At the r2SCAN level, TaWMo [P3m1] shows a cell volume per atom of 16.4 Å3/atom.
At the r2SCAN level, CaLa2TiO6 [R-3] shows a ΔEf of -3.55 eV/atom.
According to r2SCAN, Mn3Zn5 [Cmmm] has an interband imaginary permittivity ε″ at 3 eV of 15 and an interband imaginary permittivity ε″ at 5 eV of 7.9.
At the r2SCAN+rVV10 shifted to the HSE06 gap level, K3Ag3Sb2 [R-3m] shows an ordinary refractive index at 589 nm of 3.91 and a c-axis refractive index at 589 nm of 3.96.